Q: What does HSE06 (relaxed in HSE06) + transition-state theory with r2SCAN prefactors give for H_i in a-InGaZnO4 (N = 168 atoms, sample 6) (remark: a learned potential made the glass; the activation energy is too high, to judge by measurements)?
A: The lg(D / cm² s⁻¹) at 100 °C for q = +1 is -19.0, the lg(D / cm² s⁻¹) at 200 °C for q = +1 is -15.3, the lg(D / cm² s⁻¹) at 300 °C for q = +1 is -12.9 and the lg(D / cm² s⁻¹) at 400 °C for q = +1 is -11.2.

Q: What does HSE06 on r2SCAN geometries give for Li_i at the 30° B-core Shockley partial in AsB (F-43m, #216) (Burgers vector 1/6⟨112⟩, line along ⟨110⟩, glide plane (111), core structure: glide set, with its core atoms paired along the line, one defect per 13.5 Å of line) (remark: not checked against measurements)?
A: The thermodynamically stable defect charge state at the core, midgap Fermi level is 1 e and the most stable charge state in the bulk with the Fermi level at mid-gap is 1 e.

Q: What does HSE give for an In-on-Hf substitution in HfO2 (Pca21, #29) (charge 0, spin 1/2, about C1 symmetry, nucleus: Hf with 7 O at 2.05 to 2.20 Å, 2.14 Å from the atom with the most spin) (remark: a lower, rearranged state exists; the electron may be partly the host's own)?
A: The site spin magnetisation (Voronoi-cell integration) is -0.007 electrons and the d contribution to the site's PAW-sphere spin magnetisation is -0.007 electrons.

Q: What does LAK with a full core hole on r2SCAN geometries give for an O atom (neighbours Ga at 1.87 Å (which has 4 O), Zn at 1.99 Å (4 O), Zn at 2.14 Å (4 O), Ga at 2.14 Å (5 O)) in amorphous phase of In-Ga-Zn-O with 3:1:2 cation stoichiometry (quenched, defect-free, sample ID 5, 1 eV broadening applied, energy calibrant: measured ZnO peak) (remark: not checked against measurements; a learned potential made the glass)?
A: The O K-edge absorption cross section at the 1st of 4 peaks is 1.48 Mb, the cross section at the 2nd of 4 maxima in the O K-edge NEXAFS is 1.13 Mb, the peak absorption cross section σ_peak at the oxygen K edge (3rd peak out of 4) is 0.35 Mb and the peak absorption cross section σ_peak at the oxygen K edge (4th peak out of 4) is 0.38 Mb.